Simulation summary

Q: What does r2SCAN+rVV10 give for the reaction OH* + EtSH → SEt* + H2O (surface group's replacement) on hydroxylated wurtzite ZnO(0001) with 5.6 bridging OH/nm² (surface cell area 1.08 nm²) (remark: the polar slab has an unscreened field; the saddle covers only a later part of the step)?
A: The length of the longest of 3 scissile Zn–O bonds in the TS geometry is 4.10 Å and the lower bound on the imaginary frequency of the transition state is 136 cm^-1.